Calculated properties

[r²SCAN] BaMg2S3 (space group P-3m1): density = 3.548 g/cm³, mean NN distance = 2.740 angstrom, unit-cell parameter a = 3.936 angstrom, cell length c = 9.839 angstrom, average Mg-site bond length (6 nearest neighbors) = 2.682 angstrom
[r²SCAN] SrAu₂MgGe (space group Imm2, #44): density = 8.645 g/cm³, mean NN distance = 2.751 angstrom, unit-cell parameter a = 4.194 angstrom, b-axis length = 4.454 angstrom, cell length c = 11.90 angstrom, average Mg-site bond length (4 nearest neighbors) = 2.747 angstrom
[HSE] MgCd₂ZnSe₄ (space group Cm, #8): density = 4.873 g/cm³, mean NN distance = 2.547 angstrom, unit-cell parameter a = 15.66 angstrom, b-axis length = 4.230 angstrom, cell length c = 7.337 angstrom, conventional-cell β = 117.9 deg
[r²SCAN] SbInO₃ (space group Pna2₁, #33): density = 6.834 g/cm³, mean NN distance = 2.067 angstrom, unit-cell parameter a = 5.944 angstrom, b-axis length = 5.390 angstrom, cell length c = 8.634 angstrom, average Sb-site bond length (6 nearest neighbors) = 2.392 angstrom